Simulation summary

Calculations on In2Ga2P3As (R3m) with HSE06 yield an E_f of -0.38 eV/atom. Calculations on AuNa₂As (Cmcm, no. 63) with r²SCAN yield an E_f of -0.59 eV/atom. Calculations on Sn₂Ti₃HfC₆ (P3m1, no. 156) with OFR2 (remark: doubtful: it includes the strain energy of another functional's geometry) yield an E_f of 0.01 eV/atom. Calculations on LaAuGe (P-6m2) with HSE06 yield an E_f of -0.93 eV/atom. With HSE06, we obtain for Zr2LiAu (P4/mmm) (remark: doubtful: it includes the strain energy of another functional's geometry) an E_f of -0.13 eV/atom. With MS1, we obtain for Sn₂PtAuPd (P3m1, no. 156) an E_f of -0.42 eV/atom. With r²SCAN, we obtain for TaWRu6 (P4/mmm) an E_f of -0.11 eV/atom. Calculations on BaThRbCsS₄ (P2/m, no. 10) with PBEsol yield an E_f of -1.82 eV/atom. Calculations on LiLaPbSeTe₂ (Cmcm, no. 63) with WC (remark: doubtful: it includes the strain energy of another functional's geometry) yield an E_f of -1.09 eV/atom. With mBEEF, we obtain for Bi₂Au₂KRb₂Cs (Pm, no. 6) an E_f of -0.55 eV/atom. With PBEsol, we obtain for Bi₂ScS₄Br (C2/m, no. 12) (remark: doubtful: it relaxed to a cell whose proportions differ from the given one's by over 8%) an E_f of -0.99 eV/atom. Calculations on Al₆CuLa (P4/mmm, no. 123) with LDA yield an E_f of -0.30 eV/atom. With PET-OMat-S (machine-learned potential), we obtain for Ga₂NiSe₄ (P4̄2m, no. 111) an E_f of -0.41 eV/atom. Calculations on Ga₂Ag₂TeS₃ (C2, no. 5) with PET-OMAD-S+D3(BJ) (machine-learned potential) yield an E_f of -0.44 eV/atom. With vdW-DF-cx, we obtain for Mo₂Ti₂C₃ (I4/mmm, no. 139) an E_f of -0.46 eV/atom. With PET-MAD-S 1.6 (machine-learned potential), we obtain for NbHf₃CN₃ (Immm, no. 71) an E_f of -1.60 eV/atom. With r2SCAN+D3(BJ), we obtain for Sn₂ZrSe₆ (P3̄m1, no. 164) an E_f of -0.82 eV/atom. Calculations on lithium tetrathioantimonate (Li₃SbS₄) (I4̄2m, no. 121) with HSE06 (remark: doubtful: it includes the strain energy of another functional's geometry) yield an E_f of -0.93 eV/atom. Calculations on NaGeSb (P3m1, no. 156) with WC yield an E_f of -0.19 eV/atom. With r2SCAN+SOC, we obtain for Ga₂CuAgTe₂S₂ (C2, no. 5) (remark: doubtful: it includes the strain energy of another functional's geometry) an E_f of -0.46 eV/atom. With PBEsol, we obtain for Al₂PtIr (Cmmm, no. 65) an E_f of -0.93 eV/atom. Calculations on Ag₂Ti₂ScIn (I4mm, no. 107) with LDA (remark: doubtful: it includes the strain energy of another functional's geometry) yield an E_f of -0.11 eV/atom. With rVV10, we obtain for CdAu2F8 (C2/m) an E_f of -1.45 eV/atom. Calculations on Au₂Ti₂C (R3̄m, no. 166) with LDA yield an E_f of -0.62 eV/atom. Calculations on ordered CdS₀.₆Te₀.₄ (Imm2, no. 44) with PET-OMat-S (machine-learned potential) yield an E_f of -0.55 eV/atom. Calculations on ZrLiRb₂OF₅ (I4mm, no. 107) with HSE06 yield an E_f of -3.27 eV/atom. With PBEsol, we obtain for In₃CdNa₂Ba₆ (Immm, no. 71) an E_f of -0.29 eV/atom. Calculations on FeNbTi (Imma, no. 74) with AM05 (remark: doubtful: it includes the strain energy of another functional's geometry) yield an E_f of -0.09 eV/atom. With optPBE-vdW, we obtain for AlZn₃Ca (I4mm, no. 107) an E_f of -0.26 eV/atom. Calculations on CaAg2Te2 (P-3m1) with PBEsol yield an E_f of -0.66 eV/atom. Calculations on HfSnTe4 (I-4) with r²SCAN yield an E_f of -0.37 eV/atom. With mBEEF, we obtain for RuOsSe₄ (P2₁/c, no. 14) (remark: doubtful: it includes the strain energy of another functional's geometry) an E_f of -0.24 eV/atom.